DFT results

Ti2Pd3Si2 (R3m), W substituting for Ti (11-fold site), 1 in 8 | PBEsol | unit-cell edge length a: 4.164 Å | cell parameter along the c axis: 21.52 Å | average distance from the impurity site to the 11 nearest atoms: 2.878 Å | volumetric strain based on volume per atom: -0.034 %
WC-type VN | PBEsol | unit-cell edge length a: 2.712 Å | cell parameter along the c axis: 2.624 Å | theoretical density: 6.453 g/cm³ | mean NN distance: 2.043 Å | closest atom–atom distance: 2.043 Å [experiment: VN (phase not stated): density = 6.13 g/cm³ (cubic)]